Calculated properties

Au in Fm3̄m, cubic, Ta_Au at the unstable stacking fault along the 1/6[112̄] slip path on (111)
functional: DFT (r2SCAN)
Bader charge of Ta at the site nearest the fault plane: 1.72 e
dNN(Ta), site closest to fault plane: 2.8 Å
Bader charge of Ta far from the fault: 1.72 e
shortest bond length of Ta in the bulk-like region away from the fault: 2.868 Å
relaxation volume at a bulk-like site far from the fault plane: 0.1 Å3

clean, distorted cubic TaN(100) surface, surface Ta atom (bonded to 5 N, and to C of the adsorbate; 0.5 Å below the adsorbate-free surface's top heavy atom) beside reacted CF4 (split into CF2 (on Ta) and 2 × F (on Ta)), at a coverage of 0.65/nm²
functional: r2SCAN on r2SCAN+rVV10 geometries
remark: the thin slab distorts; the surface is metastable, as it has a lower form; other products may be lower
ground-state Bader charge of Ta: 1.87 e
QTAIM charge of Ta in the presence of the core hole, including the hole's charge: 1.39 e

Ta adatom on a free-standing 1T-PtSe₂ monolayer containing a single top-layer Se vacancy, adatom binding site reached from the lower side
functional: r2SCAN+rVV10
q_Bader(Ta): 1.39 e
Hirshfeld spin moment of Ta: 0.94 μB
total spin moment of the cell: 3 μB
shortest Ta-Se distance: 2.38 Å
shortest Ta-Pt distance: 2.92 Å

lone tantalum adatom on suspended monolayer 1H-WSe₂ with one oxygen dopant replacing an Se atom of the upper face, adatom binding site reached from the lower side
functional: r2SCAN+rVV10
q_Bader(Ta): 0.57 e
Hirshfeld spin moment of Ta: 3.56 μB
total spin moment of the cell: 5 μB
shortest Ta-Se distance: 2.65 Å

Ta single atom on suspended monolayer h-BN containing a four-atom vacancy cluster (N + 3 nearest neighbours), adsorbed state, relaxed
functional: r2SCAN+rVV10
q_Bader(Ta): 2.20 e
Hirshfeld spin moment of Ta: 0.99 μB
total spin moment of the cell: 1 μB
shortest Ta-N distance: 1.97 Å
shortest Ta-B distance: 2.63 Å

Ta on W's site in amorphous WSi2, mean over sites
functional: DFT (r2SCAN)
remark: a learned potential made the glass
q_Bader(Ta): 0.96 e
Bader atomic volume of Ta: 13.8 Å3
magnetic moment of the tantalum atom, m(Ta): 0.0 μB
distance from Ta to its nearest neighbor: 2.52 Å

clean Rh(111) surface, Ta atom (in C8H24N4Ta; bonded to 4 N, and to Rh of the surface) of reacted Ta(NMe2)5 (split into C8H24N4Ta (on Rh) and C2H6N (on Rh)), at a coverage of 1.01/nm²
functional: r2SCAN on r2SCAN+rVV10 geometries
remark: other products may be lower
ground-state Bader charge of Ta: 2.21 e
QTAIM charge of Ta in the presence of the core hole, including the hole's charge: 1.75 e
adsorbate's uptake of Bader electrons in response to core ionisation (overstates the charge transfer): 1.15

Re in P63/mmc, Ta migration by the vacancy mechanism, on Re's site, paired with a vacancy of Re
functional: DFT (r2SCAN)
Bader charge of Ta in the lowest-energy configuration: 1.19 e
magnetic moment of the tantalum atom in the minimum-energy configuration: 0.0 μB
relaxation volume in the lowest-energy state: -1.4 Å3
shortest Ta–Re interatomic distance in the most stable configuration: 2.72 Å